First-principles data

Formula & Space group & System & Functional & Ionization energy [eV] \\
\hline
Pb$_{3}$Cd$_{2}$Te$_{5}$(100) surface & #12 & 12.8 Å film & GGA-PBE & 4.8 \\